Task: estimate the B2GP-PLYP-D3(BJ)//ωB97X-D3(BJ) result for the gas-phase dissociative electron attachment e⁻ + ZrCl3(OCH2CF3) → ZrCl3⁻ + OCH2CF3 (remark: not checked against measurements; a ground state's spin is unsure; spin-contaminated).
Answer: thermochemical threshold at 0 K 3.82 eV

Q: What does rev-vdW-DF2 give for adsorbed HF on bare Ta(110) (molecular adsorbate, areal density 0.81 nm⁻²) (remark: the same calculation in r2SCAN+rVV10 missed its lab check; at best metastable, as a reacted form is lower in r2SCAN+rVV10)?
A: The adsorption energy, defined as E(adsorbate/surface) − E(surface) − E(free adsorbate) is -0.30 eV.